Simulation summary

| Compound | System | Functional | Remark | Solute binding energy relative to a substitutional site in bulk Cu, negative if bound [eV] |
|---|---|---|---|---|
| Zn dopant in an asymmetrical Σ9 [1$\bar{1}$0] (111)/($\bar{1}$$\bar{1}$5) tilt grain boundary of FCC Cu | solute on the Cu site 0.7 Å away from the interface plane, boundary area of 1.00 nm² per solute atom | DFT-r2SCAN | this method missed its lab check | -0.04 |